DFT-PBEsol predicts that NbHfO4 (I4_1md) has a formation energy of -2.99 eV atom⁻¹. DFT-r2SCAN predicts that Ru3CrO8 (Cmmm) has a formation energy of -1.46 eV atom⁻¹. r²SCAN+rVV10 predicts that Al5BiP4 (Pmm2) has a formation energy of -0.54 eV atom⁻¹. r²SCAN+rVV10 gives In3ScSe6 (R-3m) a formation energy of -0.88 eV atom⁻¹. r²SCAN+U predicts that ScCoCu2O5 (P6_3mc) has a formation energy of -1.65 eV atom⁻¹. DFT-r2SCAN gives silver metasilicate (Cmc2_1) a formation energy of -1.55 eV atom⁻¹. DFT-r2SCAN predicts that FeCoSr4N4 (P2_1/m) has a formation energy of -0.71 eV atom⁻¹. r²SCAN+rVV10 gives Cs12GaGe4NbS18 (Cm) a formation energy of -1.22 eV atom⁻¹. r²SCAN+rVV10 gives ReTe2Cl12 (P-1) a formation energy of -0.85 eV atom⁻¹. r²SCAN+U gives V5O8 (Cc) a formation energy of -2.49 eV atom⁻¹. DFT-r2SCAN gives Ru13Cr3Si16 (R3) a formation energy of -0.58 eV atom⁻¹. r²SCAN+rVV10 predicts that RuInSrO5 (P2_12_12_1) has a formation energy of -1.96 eV atom⁻¹. DFT-r2SCAN predicts that ScFe2CaN3 (P2/m) has a formation energy of -0.85 eV atom⁻¹. DFT-r2SCAN predicts that Al6FeCrZrHf3 (P3m1) has a formation energy of -0.45 eV atom⁻¹. DFT-r2SCAN gives Ba2GeSiP4 (P1) a formation energy of -0.72 eV atom⁻¹. r²SCAN+rVV10 predicts that SnZnAg2S3 (P2_1) has a formation energy of -0.45 eV atom⁻¹.